Calculated properties

surface-hydroxylated m-HfO2(-111) (2.3 OH_t and 2.3 OH_br per nm²), C atom (bonded to H, O and C, and to O of the surface) of intact adsorbed MeCHO, surface concentration Γ = 0.76 nm⁻² by r²SCAN on r²SCAN+rVV10 geometries (remark: a bond of the surface opens) -> C Bader charge (ground state) 1.03 e, Bader charge of C with the core hole (hole charge included) -0.05 e, change in adsorbate Bader electron population from the ground state to the core-hole state (overestimates electron transfer) 0.63
amorphous InGaZnO4 (cooled at 3 K/ps), O atom (bonded to 1 In, 1 Ga and 1 Zn; 2.50 Å from the defect) at interstitial H (charge -1; as a hydroxyl; nearest metals Ga at 2.4 Å, In at 2.6 Å, Ga at 2.7 Å, Ga at 2.9 Å and Zn at 3.1 Å) by r2SCAN (remark: not checked against measurements; a learned potential made the glass; metals trap two of the electrons, and in HSE06 such forms are almost never as stable as charge +1; without the cell's charged background, about 0.2 eV higher per unit of positive charge; with the core hole its sign may differ) -> initial-state contribution to the O 1s binding energy shift from the average over O atoms in the defect-free film -0.13 eV, initial-state O 1s core-level shift (CLS) from the same atom's binding energy in the pristine structure -0.40 eV
the fcc Ir(111) / C40 VSi2(0001) junction, listed from the bottom up, matched at 3:1 surface cells, strained by up to 2%, close-packed rows parallel by r2SCAN (remark: an idealized interface) -> interplanar distance across the Ir/VSi2 interface (Ir lower, VSi2 upper) 2.10 Å, shortest cross-interface Ir-Si distance, bottom Ir to top VSi2 2.34 Å, shortest cross-interface Ir-V distance, bottom Ir to top VSi2 2.60 Å
(0001) face of bare cobalt, ordered monolayer of the phosphonic acid C4H11O3P (R-PO(OH)2 → RPO3H* + ½ H2, R = butyl), packing density 3.17 molecules/nm², 1 per supercell by rev-vdW-DF2 (remark: this kind of calculation missed its lab check; such changes were mostly too negative) -> change in work function after coating (Δφ) -1.96 eV